Simulation summary

| formula | system | functional | remark | result |
|---|---|---|---|---|
| Re_2 supported on non-terminated Si(100) with a p(2×2) buckled-dimer structure | minimum-energy geometry found, adsorbate–surface reaction allowed | rev-vdW-DF2 | the same calculation in r2SCAN+rVV10 missed its lab check; an atom lies within the surface; the lowest form lies wholly beneath the top layer; another search's cluster is lower in this method; it reacts with the surface, and a lower structure may well be missing | energy gain per atom on clustering of isolated adatoms (positive if clustering is favorable) -0.98 eV; E$_{form}$ per atom (vs. bulk metal) 1.35 eV; per-atom atomisation energy of the adsorbed cluster into gas-phase atoms, leaving the clean slab 6.73 eV |
| Bi_6 cluster on β-Si$_3$N$_4$(10-10) with 4.5 NH$_2$ and 4.5 NH groups per nm² | lowest-energy geometry found, no chemical reaction with the support | GGA-PBEsol | the same calculation in r2SCAN+rVV10 missed its lab check | energy gain per atom on clustering of isolated adatoms (positive if clustering is favorable) 2.29 eV; energy cost of splitting off one atom as an isolated adatom 2.86 eV; per-atom atomisation energy of the adsorbed cluster into gas-phase atoms, leaving the clean slab 2.43 eV; E$_{frag}$ (4 + 2 atoms, fragments adsorbed) 1.07 eV; E$_{frag}$ (3 + 3 atoms, fragments adsorbed) 1.81 eV |